First-principles data

[HSE06] Ir3 Rh1 Ta2 Ti2 (space group Fmmm, #69), constrained to the Ta2Mn2Ir3Rh lattice: calculated band gap = 0.00 eV
[vdW-DF-cx] InAlN2 (space group Pmc21), -2.4% biaxial strain in the (010) plane: calculated band gap = 1.41 eV [experiment: Al0.5In0.5N (alloy, wurtzite, P63mc): optical gap 2.56 eV (film, sputtered on sapphire, degenerate n-type 10^20-10^21 cm-3, Burstein-Moss shifted)]
[r2SCAN] Au1 Sr2 (space group I4/mcm, #140): volume = 35.9 Å³ per atom
[MGGAC] Cd2 S2 Se3 Te1 Zn4 (space group C2, #5), constrained to the Mg2Zn4S2TeSe3 lattice: calculated band gap = 2.19 eV
[DD-RSH-CAM] Al2 In1 N3 (space group P3m1, #156): calculated band gap = 2.67 eV
[MS1] As2 Au1 Cs4 Cu1 (space group C2/m, #12): formation energy = -0.44 eV per atom
[HSE06] Mg2 S3 Se1 Zn2 (space group C2, #5) (remark: doubtful: it includes the strain energy of another functional's geometry): formation energy = -1.23 eV per atom
[LDA] Bi1 In1 O3 (space group Cm, #8): calculated band gap = 2.48 eV
[SevenNet-0 (machine-learned potential)] ordered VW0.5Mo0.5 (space group Fm-3m, #225), external pressure of 3 GPa: volume = 14.4 Å³ per atom
[MACE-MPA-0 (machine-learned potential)] Ag2 As1 Ga1 O4 (space group P-3m1, #164): shear modulus (Hill average) = 38.24 GPa, Young's modulus (Hill average) = 102.9 GPa, elastic constant C11 = 145.9 GPa, elastic constant C12 = 68.49 GPa, elastic constant C13 = 75.75 GPa, elastic constant C33 = 328.7 GPa
[SevenNet-l3i5 (machine-learned potential)] C4 Hf1 Mo2 Si1 (space group P3m1, #156) (remark: doubtful: it relaxed to a cell whose proportions differ from the given one's by over 8%): volume = 13.1 Å³ per atom
[rev-vdW-DF2] WTa2Pt (space group P4/mmm), on the lattice of WMo2Pt (remark: doubtful): mean Fermi velocity = 4.484 10⁵ m/s